Calculated properties

formula & space group & system & theory & remark & result \\
\hline
OSG (SiCOH) with one methyl group per Si atom (modeled as Si$_{22}$C$_{22}$O$_{33}$H$_{66}$) & - & reaction Si-CH3 + NH3 → Si-NH2 + CH4 of one molecule with one Si-CH3 bond, at one 1.84 Å bond picked for a low product, with the attacked Si bonded to 3 O and 1 C, and the leaving C to 3 H and 1 Si at angles of 110°, 112° and 112° to the bond, at the transition state & r2SCAN+rVV10 & the glass is a bond-switching model & imaginary frequency (rest of the glass fixed) 1237 cm^-1; d(Si–C) between the attacked and leaving atoms 2.32 Å; internuclear distance r between the attacked silicon and the nitrogen of the attacking molecule 1.83 Å; r(N_mol···H_transferred) 1.19 Å; C(leaving)–H(transferred) distance 1.53 Å \\
wurtzite ZnO & P63mc & Co on Zn's site, charge +1, spin 2, about Cs symmetry, nucleus: O with 4 Zn at 1.96 to 2.00 Å, 3.2 Å from the atom with the most spin & r2SCAN on HSE06 geometries & in a test radical the isotropic part was over 25% off the all-electron value & isotropic part of the ¹⁷O hyperfine tensor 0.62 MHz; b(¹⁷O) in A∥ = a + 2b -0.18 MHz \\